Computed values

According to r2SCAN molecular dynamics, the recoil ejection of Cl from the surface of Cl-Si(111) with one Si-Cl bond on each topmost Si atom (1.15 nm² slab at 0 K, outermost Cl with 1 bond to substrate Si, launched at 4.977 eV along the outward normal, single run) has a kinetic energy of the Cl along the normal (at 10.26 fs) of 3.93 eV, a kinetic energy of the Cl along the normal (at 23.04 fs) of 2.52 eV, a kinetic energy of the Cl along the normal (at 39.39 fs) of 1.43 eV, a kinetic energy of the Cl along the normal (at 57.44 fs) of 0.83 eV and a kinetic energy of the Cl along the normal (at 85.27 fs) of 0.53 eV.

At the r2SCAN molecular dynamics level, the recoil ejection of Cl from the surface of initially bare TiN(100), then modified (N replaced by 3 Cl: 1.4 per nm²) (one trajectory with 4.784 eV imparted along the outward normal to Cl lying 0.95 Å below the uppermost atom and held to the surface by 4 Cl-Ti bonds, 0.71 nm² surface cell at 0 K) (remark: the fragment may still share charge with the slab where its flight was stopped) shows a kinetic energy of the Cl along the normal (at 10.17 fs) of 4.35 eV, a kinetic energy of the Cl along the normal (at 21.81 fs) of 3.41 eV, a kinetic energy of the Cl along the normal (at 35.2 fs) of 2.47 eV, a kinetic energy of the Cl along the normal (at 48.24 fs) of 1.82 eV, a kinetic energy of the Cl along the normal (at 65.08 fs) of 1.30 eV and a kinetic energy of the Cl along the normal (at 87.53 fs) of 0.95 eV.